According to AM05, Cs<sub>3</sub>O<sub>4</sub>F [I4/mmm, tetragonal] has a near-Fermi-level density of states (DOS, window half-width ≈ 0.2 eV) of 1.590 states/eV per atom.
According to DFT-LDA, Ba<sub>2</sub>Mg<sub>2</sub>Al<sub>5</sub>Ga [C222, orthorhombic] has a ΔE<sub>f</sub> of -0.28 eV/atom.
At the r2SCAN+rVV10 level, Ca3NP [P63/mmc] shows a calculated VBM–CBM gap of 1.12 eV.
At the GGA-PBEsol level, MgCdZn<sub>2</sub>S<sub>4</sub> [I-42m, tetragonal] (-0.75% strain applied along the [110] axis) (remark: without LO-TO splitting) shows a highest-frequency Γ mode without LO–TO splitting of 371 cm⁻¹.